DFT results

Q: What does PET-OMat-S (machine-learned potential) give for the (11-20) surface of Al3As2Sb [P3m1] (6.2 Å film)?
A: The γ_surf is 0.6 J m-2.

Q: What does PBE give for the (100) surface of PtPdSi2 [Pmn21] (3.6 Å film) (remark: doubtful: it includes the strain energy of another functional's geometry)?
A: The γ_surf is 1.2 J m-2.

Task: estimate the r2SCAN result for BCSc(11-20) surface [P63/mmc, hexagonal] (4.4-Å-thick slab).
Answer: γ_surf 2.2 J m-2

Q: What does PBE+D3 give for B1 rubidium chloride(001) surface (19.6-Å-thick slab) (remark: doubtful: it includes the strain energy of another functional's geometry)?
A: The γ_surf is 0.2 J m-2.

Q: What does r2SCAN give for FeB-type hafnium monosilicide(100) surface (10.3-Å-thick slab) (remark: doubtful: it includes the strain energy of another functional's geometry)?
A: The γ_surf is 2.6 J m-2.

Q: What does r2SCAN give for GaIrLi2(110) surface [F-43m, cubic] (6.3-Å-thick slab) (remark: doubtful: it includes the strain energy of another functional's geometry)?
A: The γ_surf is 1.1 J m-2.

Q: What does r2SCAN give for PbSeSn4Te4(110) surface [I4mm, tetragonal] (6.4-Å-thick slab) (remark: doubtful: it includes the strain energy of another functional's geometry)?
A: The γ_surf is 0.1 J m-2.

Task: estimate the PBE result for rutile germanium(IV) oxide(110) surface (12.7-Å-thick slab).
Answer: γ_surf 0.8 J m-2

Q: What does PBE give for Ni3Pd2PtSi3(010) surface [Amm2, orthorhombic] (10.6-Å-thick slab)?
A: The γ_surf is 1.7 J m-2.

Q: What does PBEsol give for hexagonal nickel monotelluride(11-20) surface (4.0-Å-thick slab)?
A: The γ_surf is 0.5 J m-2.

Q: What does r2SCAN give for Al2N5Sc3(010) surface [Immm, orthorhombic] (8.9-Å-thick slab) (remark: doubtful: it includes the strain energy of another functional's geometry)?
A: The γ_surf is 1.2 J m-2.

Task: estimate the PET-MAD-S 1.6+D3(BJ) (machine-learned potential) result for the (10-10) surface of CaAgP [P-62m] (18.0 Å film).
Answer: γ_surf 1.4 J m-2

Q: What does PET-OMat-S (machine-learned potential) give for the (001) surface of pyrite-type CdSe2 [Pa-3] (13.5 Å film)?
A: The γ_surf is 0.2 J m-2.

Task: estimate the PBEsol result for AsFe2S2Sb(010) surface [P-1, triclinic] (16.1-Å-thick slab) (remark: doubtful).
Answer: γ_surf 1.2 J m-2

Q: What does PBEsol give for BiCuOSe(100) surface [P4/nmm, tetragonal] (7.9-Å-thick slab) (remark: doubtful: it includes the strain energy of another functional's geometry)?
A: The γ_surf is 0.5 J m-2.

Q: What does LDA give for GeN4SiSn(010) surface [P21/m, monoclinic] (7.8-Å-thick slab)?
A: The γ_surf is 2.1 J m-2.

Task: estimate the PBEsol result for Ge2N4Si(010) surface [P21/m, monoclinic] (7.6-Å-thick slab).
Answer: γ_surf 2.4 J m-2

Task: estimate the r2SCAN result for 2H-gallium(III) antimonide(11-20) surface (6.4-Å-thick slab).
Answer: γ_surf 0.5 J m-2

Q: What does PBE give for Bi2Li2SSe3(100) surface [Imm2, orthorhombic] (14.0-Å-thick slab) (remark: doubtful: it includes the strain energy of another functional's geometry)?
A: The γ_surf is 0.2 J m-2.

Q: What does RPBE give for L12 MnPt3(111) surface (11.3-Å-thick slab) (remark: doubtful: it includes the strain energy of another functional's geometry)?
A: The γ_surf is 1.4 J m-2.

Task: estimate the PBE result for S3Te2Zn5(100) surface [C2, monoclinic] (8.9-Å-thick slab) (remark: doubtful: it includes the strain energy of another functional's geometry).
Answer: γ_surf 0.7 J m-2

Task: estimate the r2SCAN result for the (110) face of titanium(IV) oxide(B) (3.6-Å-thick slab).
Answer: γ_surf 0.7 J m-2
As measured, TiO2 (rutile, P42/mnm) has a mean surface energy of 2.2 J/m² (anhydrous surface).

Task: estimate the PBE result for LiNiP(100) surface [P4/nmm, tetragonal] (7.5-Å-thick slab).
Answer: γ_surf 0.9 J m-2

Q: What does LDA give for the (001) surface of AlTaO4 [P2/c] (7.3 Å film) (remark: doubtful: it includes the strain energy of another functional's geometry)?
A: The γ_surf is 1.9 J m-2.